Simulation summary

formula & symmetry & case & theory & remark & result \\
\hline
TiPtSSe3 & Pm & +1.5% biaxial strain in the (100) plane & BEEF-vdW & - & theoretical lowest direct band-gap energy E_dir 0.566 eV \\
SrCaSb & I4/mmm & - & PBEsol & - & incompressibility 35 GPa \\
tetragonal W₃Al₂ & P4/mbm & in the unit cell of Ta₃Al₂ & MS0 & - & mean density of states in a window of roughly ±0.2 eV centred on EF 0.769 states/eV per atom \\
orthorhombic Ir₅Pt & Cmmm & - & HSE06 & - & lowest zone-center optical phonon frequency (negative if imaginary) 115.6 1/cm \\
orthorhombic CsLuGaF₇ & Amm2 & - & SOGGA & doubtful & direction-averaged hole mass mh (harmonic mean) 3.913 m₀ \\
HgAl2Se2 & C2/m & - & PBEsol & - & a-axis lattice constant 6.423 angstrom; b lattice parameter 3.712 angstrom; lattice constant c 11.39 angstrom; density 5.134 g/cm³; average nearest-neighbor distance 2.700 angstrom; average distance from Al to its 4 nearest neighbors 2.478 angstrom \\
rhombohedral Na₂TlBiBr₆ & R3 & - & r2SCAN & - & formation enthalpy -1.36 eV per atom \\
rock-salt barium monotelluride & Fm3̄m & under an applied pressure of 1 GPa & BLYP & - & theoretical energy gap 1.57 eV \\
Zn5S4Te & R3m & at 1.5 GPa & TASK & - & theoretical lowest direct band-gap energy E_dir 1.643 eV \\
Fe5Al2 & R-3m & - & SevenNet-0 (machine-learned potential) & - & elastic stiffness coefficient c44 49.36 GPa; Voigt-Reuss-Hill Poisson ratio ν_VRH 0.334; aggregate compressional wave velocity VP 5.655 km/s; polycrystalline shear wave velocity 2.825 km/s; θD from elastic constants 412.4 K \\
BaBeSbH & P3m1 & - & r2SCAN & without LO-TO splitting & highest-frequency Γ mode without LO–TO splitting 1519 1/cm \\
WZr3Si3Ge & Pm & on the lattice of WTi3Si3Ge & HSE06 & - & theoretical energy gap 0.00 eV \\
CaPbHf2O6 & Imm2 & - & r2SCAN & - & a-axis lattice constant 5.783 angstrom; b lattice parameter 8.055 angstrom; lattice constant c 5.749 angstrom; density 8.685 g/cm³; average nearest-neighbor distance 2.152 angstrom; smallest first-neighbour distance of lead 2.511 angstrom \\
NiRhAl2 & I-4m2 & - & r2SCAN+rVV10 & - & volume 12.7 A^3/atom \\
rhombohedral Hf₂VMo₂ & R3̄m & - & SCAN+rVV10 & - & volume 16.8 A^3/atom \\
tetragonal MgNiO₂ & I4₁/amd & - & r2SCAN & not the ground state & largest on-site spin moment 1.689 μ_B \\
HgCdSe2 & R3m & - & PBEsol & - & lowest zone-center optical phonon frequency (negative if imaginary) 20.17 1/cm \\
orthorhombic V₂Cu & Fmmm & - & rev-vdW-DF2 & - & mean density of states in a window of roughly ±0.2 eV centred on EF 0.840 states/eV per atom; average vF 3.291 10⁵ m/s \\
tetragonal MgAu₂Al & P4/mmm & - & LDA & - & lowest zone-center optical phonon frequency (negative if imaginary) 42.50 1/cm \\
orthorhombic TaCu₂ & Fmmm & - & PBEsol & doubtful: it relaxed to a cell whose proportions differ from the given one's by over 8% & polycrystalline shear wave velocity 2.024 km/s; θD from elastic constants 285.5 K \\
rhombohedral Sr₃CuAg₂As₃ & R32 & -3% biaxial strain parallel to (101̄0) & PBEsol & - & volume 22.6 A^3/atom \\
hexagonal Zr₃PtCu₂Al₃ & P6̄2m & - & HSE06 & - & lowest zone-center optical phonon frequency (negative if imaginary) 122.2 1/cm \\
monoclinic AuBi₃O₆ & P2/m & - & DSH & - & theoretical energy gap 2.97 eV \\
tetragonal RuPtAl₂ & P4/mmm & - & HSE06 & - & mean density of states in a window of roughly ±0.2 eV centred on EF 0.120 states/eV per atom; isotropic shear modulus μ (Hill approximation) 131.9 GPa; aggregate Young's modulus Y (VRH) 330.9 GPa; elastic stiffness coefficient c11 401.2 GPa; elastic stiffness coefficient c12 142.7 GPa; elastic stiffness coefficient c13 141.3 GPa \\